Formula & Space group & Case & Theory & Result & measured \\
\hline
sodium radium osmium oxide (NaRa2OsO6) & Fm-3m & - & r2SCAN & density 8.50 g/cm³; energy above competing phases -124 meV/atom; cohesive energy 5.08 eV/atom; states at Fermi level 0.32 per eV per atom & - \\
BaNiSi2O6 & I4/mmm & - & r2SCAN+U & theoretical band gap 2.3 eV & - \\
lithium nickel tin oxide (Li4Ni3SnO8) & C2/m & - & r2SCAN+U & largest atomic moment 1.68 μB; magnetisation 0.32 T; lead of parallel spins over the best other order 3 meV per magnetic atom & - \\
BaOs2Ge2 & I4/mmm & - & PBE & density 10.42 g/cm³; cohesive energy 5.38 eV/atom; states at Fermi level 0.62 per eV per atom & - \\
lithium bismuth cobalt oxide (LiBi4CoO8) & P-1 & - & r2SCAN+U & density 8.82 g/cm³ & - \\
sodium copper antimonide (NaCu2Sb2) & P4/nmm & - & r2SCAN+rVV10 & volume 21 Å³/atom & - \\
InTeBr & P21/c & - & an optimally tuned hybrid (PBE-based) & tuned share of exact exchange at short range 28.6 %; spread of the Wannier function that it's tuned on 6.20 Å² & - \\
LaBeAl3 intermetallic & I4mm & - & r2SCAN & formation energy -0.4 eV/atom & - \\
sodium niobium oxide (Na2Nb4O11) & R-3c & - & HSE06 & formation energy -2.7 eV/atom & - \\
RuRh2AgZn4 intermetallic & I4/mmm & - & r2SCAN & density 10.24 g/cm³; cohesive energy 3.47 eV/atom; states at Fermi level 0.722 per eV per atom & - \\
rubidium mercury tin telluride (Rb2HgSnTe4) & I-42m & - & HSEsol & theoretical band gap 1.3 eV & - \\
K2Li2GeS4 & P2/c & - & HSE06 & theoretical band gap 3.9 eV & - \\
TlVO2F2 & P21/m & - & r2SCAN+rVV10 & volume 15 Å³/atom & - \\
HfBO & P-3m1 & - & r2SCAN+rVV10 & density 9.66 g/cm³; energy above competing phases 388 meV/atom; cohesive energy 7.37 eV/atom; states at Fermi level 0.17 per eV per atom & - \\
Sr & Fm-3m & no spin & r2SCAN+rVV10 & density 2.61 g/cm³; cohesive energy 1.94 eV/atom; states at Fermi level 1.52 per eV per atom & Sr (Fm-3m): cohesive energy = 39 kcal/mol (heat of sublimation); Sr (fcc, Fm-3m): density = 2.583 g/cm³ (298 K, X-ray) \\
potassium zinc gallium arsenide (K2Zn3GaAs4) & C222 & - & r2SCAN & density 4.54 g/cm³; energy above competing phases 32 meV/atom; cohesive energy 2.51 eV/atom; states at Fermi level 0.24 per eV per atom & - \\
Li3RhZn2 intermetallic & P4/mmm & treated as non-magnetic & r2SCAN & shear modulus 24 GPa; Young's modulus 58 GPa & - \\
magnesium palladium chloride (MgPdCl6) & R3 & - & r2SCAN+rVV10 & density 3.09 g/cm³; energy above competing phases -37 meV/atom; cohesive energy 3.00 eV/atom & - \\
Lu6Co6Ni16Al & Fm-3m & - & PBEsol & density 10.32 g/cm³; states at Fermi level 1.20 per eV per atom & - \\
silver nickel fluoride (AgNiF3) & P-31m & - & r2SCAN+U & formation energy -1.7 eV/atom & - \\
LuPaIr2 intermetallic & Amm2 & - & r2SCAN & formation energy -1.0 eV/atom & - \\
ScTi2Al7 intermetallic & Cmmm & - & r2SCAN & net magnetic moment 0.0 μB/atom & - \\
rubidium cobalt bromide (RbCoBr3) & R-3c & transition: Néel & r2SCAN linear response & Curie-Weiss temperature by linear response -432 K; magnon bandwidth by linear response 77 meV; magnon speed by linear response 35.0 km/s & - \\
cesium tin fluoride (Cs4SnF6) & Cm & - & r2SCAN+rVV10 & net magnetic moment 0.0 μB/atom & - \\
ordered MoSI0.5Cl0.5 & Imm2 & - & HSE06+D3 & volume 20 Å³/atom & - \\
ScPdSi & Pnma & - & r2SCAN & formation energy -1.0 eV/atom & - \\
Pr10Si6O20(CN2)N4 & P1 & U: 5, valence: 3 & r2SCAN+U, with Pr³⁺ and U = 5 eV & position of the highest filled 4f level by r2SCAN+U -2.6 eV; position of the lowest empty 4f level by r2SCAN+U 2.9 eV & - \\
PbO & Pmn21 & - & optB86b-vdW & formation energy -1.2 eV/atom & PbO (β (yellow)): formation enthalpy = -51.94 kcal/mol (298 K) \\
cobalt iron selenide (Co3FeSe8) & R-3 & - & r2SCAN+rVV10 & net magnetic moment 0.2 μB/atom & - \\
lithium nickel germanide (Li2Ni3Ge) & R-3m & - & r2SCAN & volume 13 Å³/atom & - \\
bismuth aluminum oxide (Bi2Al4O9) & Pbam & - & r2SCAN & density 6.21 g/cm³; energy above competing phases -28 meV/atom; cohesive energy 5.63 eV/atom & density = 6220 kg/m³ \\
Sc2Bi intermetallic & P4/nmm & - & r2SCAN & bulk modulus 68 GPa & - \\